a-SiBCN containing 8 at.% H (Si28B24N54C8H10 cell), reaction B-N + H2 → B-H + H-N of one molecule with one B-N bond, at one 1.4 Å bond picked as typical, with the attacked B bonded to 2 N and 1 C, and the leaving N to 1 H, 1 B and 1 Si at angles of 120° and 123° to the bond, with the molecule beside it, before it reacts
functional: r2SCAN+rVV10
remark: the glass is a bond-switching model
distance from the attacked B to the leaving N: 1.40 Å
distance from the attacked B to the molecule's attacking H: 3.41 Å
distance from the molecule's attacking H to the transferred H: 0.75 Å
distance from the leaving N to the transferred H: 2.69 Å

amorphous sp²-bonded BN, reaction B-N + NH3 → B-NH2 + H-N of one molecule with one B-N bond, at one 1.5 Å bond picked as typical, with the attacked B bonded to 3 N, and the leaving N to 3 B at angles of 114° and 115° to the bond, with the molecule beside it, before it reacts
functional: r2SCAN+rVV10
remark: the glass is a bond-switching model; other bonds change too
distance from the attacked B to the leaving N: 1.50 Å
distance from the attacked B to the molecule's N: 4.32 Å
distance from the molecule's N to the transferred H: 1.02 Å
distance from the leaving N to the transferred H: 4.34 Å